We ran DFT (r2SCAN) on ZrHfAs [#189] and found that its volume per atom is 19 Å³/atom.
We ran DFT (r2SCAN) on SrFe5P3 [Cmcm] and found that its Fe 3d orbital occupancy per atom is 6.8, its DOS-weighted average of E − EF over occupied Fe 3d states is -2.93 eV, its P 3p orbital occupancy per atom is 4.1 and its DOS-weighted average of E − EF over occupied P 3p states is -4.67 eV.